Calculated properties

Calculations on the (101̄0) face of CeNiZn in P6̄2m (5.9 Å slab) with PBEsol+SOC yield an E_vac − E_F of 2.8 eV.
Calculations on P on the S site (site 2 of 2) in Mo₄S₂SeTe₅ in P3m1 (on 1 of 6 sublattice sites) with rev-vdW-DF2 yield a ΔE_sub of 1.2 eV.
Calculations on ScHf₂Zn₃ in P4/mmm with DFT (r2SCAN) yield a cell volume per atom of 18 Å^3/atom.
With DFT (r2SCAN), we obtain for Sb on the Te site (4-fold site) in Tl₂SnTe₅ in Fmmm (on 1 of 20 sublattice sites) (remark: doubtful: the moment doesn't fit the electron count, so bands are partly filled on this k-mesh) a total spin magnetic moment of the cell of 0.889 Bohr magnetons and a largest atomic spin magnetic moment of 0.284 Bohr magnetons.
Calculations on W substituting for Ta (site 1 of 3) in Ta3Nb5C4 in P3m1 (1 in 12) with hybrid DFT (HSE06) yield a density of electronic states g(E) within roughly 0.4 eV on either side of the Fermi level of 0.256 states/eV per atom.
Calculations on Mg on the Al site (6-fold site) in delta-Pd₂Al₃ (on 1 of 27 sublattice sites) with hybrid DFT (HSE06) yield a density of electronic states g(E) within roughly 0.4 eV on either side of the Fermi level of 0.204 states/eV per atom.
Calculations on the (1 1 0) face of AuZn₄Ga in P4/mmm (9.7 Å slab) with hybrid DFT (HSE06) yield a calculated electronic band gap of 0.0 eV.
Calculations on a neutral vacancy on the Pt sublattice (site 2 of 5) in Mg₃WPt₁₂ in P4/mmm (32 atoms per supercell) with r2SCAN+SOC yield a density of electronic states g(E) within roughly 0.4 eV on either side of the Fermi level of 0.645 states/eV per atom.